Mg2SiO4 in Cmc21, +2.4% biaxial strain in the (001) plane by PBEsol → strain energy 10.56 meV per atom, mean in-plane stress (negative in compression) 7.567 GPa
Al1 In1 O6 W1 in No. 163, +3% biaxial strain parallel to (0001) by r2SCAN+D3(BJ)-ATM → theoretical electronic band gap 2.83 eV
RbSrAs in P4/nmm by DD-RSH-CAM → theoretical electronic band gap 1.73 eV
ZrSe2I2 in C2/m, -1% biaxial strain in the (001) plane by HSE06+D3(BJ) → theoretical lowest direct bandgap 1.803 eV, strain energy 1.470 meV per atom, mean in-plane stress (negative in compression) -0.790 GPa
ScIn<sub>2</sub>AlN<sub>4</sub> in Amm2, at a pressure of 4 GPa by PBEsol → lowest optical phonon frequency at Γ (imaginary shown as negative) 82.32 cm⁻¹, average κ<sub>L</sub> at 300 K 52.41 W/(m·K), average κ<sub>L</sub> at 300 K (isotopically pure) 52.74 W/(m·K)
HfTiZnIn in P4mm, +1.2% equibiaxial strain in (001) by PET-OMAD-S (machine-learned potential) → mean atomic volume 18.0 Å³ per atom
KCaSb in P4/nmm by PET-MAD-S 1.6 (machine-learned potential) → formation energy per atom -1.00 eV/atom
Si<sub>2</sub>ZrTiO<sub>8</sub> in Cmm2 by GLLB-SC → theoretical electronic band gap 4.00 eV
In<sub>4</sub>NP<sub>2</sub>As in R3m, at a pressure of 4 GPa by HSE06 → density of electronic states g(E) within roughly 0.2 eV on either side of the Fermi level 0.041 states/eV per atom
Zr3Pt4As4 in I-42m by r2SCAN → hole conductivity effective mass (directional harmonic mean) 0.281 m₀
MoSTe in R3m, -1% equibiaxial strain in (0001) by B1WC → theoretical lowest direct bandgap 2.270 eV
ZrIrCu in Cmcm, at 10 GPa by PBEsol → theoretical electronic band gap 0.00 eV
Mn<sub>3</sub>HgTe<sub>4</sub> in Pm by HSE06 (remark: not the ground state) → theoretical electronic band gap 1.08 eV
distrontium cuprate in Immm, -1% equibiaxial strain in (010) by PET-OMAD-S (machine-learned potential) → lowest optical phonon frequency at Γ (imaginary shown as negative) 119.7 cm⁻¹
RbKSe<sub>6</sub>At<sub>2</sub> in R3 by r2SCAN → effective mass of electrons 0.62 m₀
YZrIr2Al in I-4m2, -1.2% uniaxial strain along [001] by PBEsol → mean atomic volume 19.4 Å³ per atom
B<sub>2</sub>PSb in R3m by MACE-MPA-0 (machine-learned potential) → lowest optical phonon frequency at Γ (imaginary shown as negative) 75.36 cm⁻¹
Sr3Ca5As4 in C2 by r2SCAN (remark: without LO-TO splitting) → top zone-centre optical mode 226 cm⁻¹
RbNaS in P4/nmm, +1% uniaxial strain along [001] by HSE06@PBE → theoretical lowest direct bandgap 3.505 eV
CuPdAs in F-43m by HSE06 → lowest optical phonon frequency at Γ (imaginary shown as negative) 126.6 cm⁻¹
Ge<sub>5</sub>SSe<sub>2</sub>Te<sub>2</sub> in I4mm by r2SCAN+SOC → theoretical lowest direct bandgap 0.502 eV
Zn<sub>2</sub>AuCu in P4/mmm by r2SCAN → basal-plane resistivity scaling figure of merit (ρ<sub>0λ</sub>) 8.354 10⁻¹⁶ Ω m², (ρλ)_c 8.618 10⁻¹⁶ Ω m²
Ba<sub>2</sub>MgIn<sub>3</sub> in Cm, +0.75% equibiaxial strain in (001) by SevenNet-l3i5 (machine-learned potential) → strain energy 0.566 meV per atom, mean in-plane stress (negative in compression) 0.360 GPa
ZrPt5 in Cmmm by r2SCAN → formation energy per atom -0.76 eV/atom